Simulation summary

According to PBEsol, tetragonal NaLiCu2Se2 in P4mm, No. 99 (+1.5% axial strain in the [001] direction) has a mean transverse strain of -0.328 %.
According to PBE, orthorhombic Ba3Ti2SnO9 in Cmmm, No. 65 ((001) in-plane biaxial strain of -1%) (remark: doubtful) has a mean electron effective mass of 1.53 m_e.
According to r2SCAN+D3(BJ), trigonal Ga2TeSe in P3m1, No. 156 has a hole mass (harmonic mean over directions) of 0.175 m_e.
At the PBEsol level, Fe7Co in Immm shows a volume of 11 Å³/atom.